Calculations on a shorted capacitor of tetragonal (P4mm) PbZr0.5Ti0.5O3 (001) between Ru(0001) electrodes (11 cation planes thick, ending in PbO, ordered alloy, hcp Ru strained to fit the film, single domain, at the interface that the polarization points toward) with r²SCAN+rVV10 (remark: not checked against measurements; an interface reacted) yield an areal number density of film Pb to electrode Ru contacts of 15.7 per nm², a minimum d(Pb–Ru) across the interface (film Pb, electrode Ru) of 2.78 Å and an average length of interfacial contacts between Pb atoms of the film and Ru atoms of the electrode of 3.03 Å.